First-principles data

According to r²SCAN, La7O5F11 (No. 5) (remark: doubtful: it includes the strain energy of another functional's geometry) has an enthalpy of formation of -4.28 eV per atom.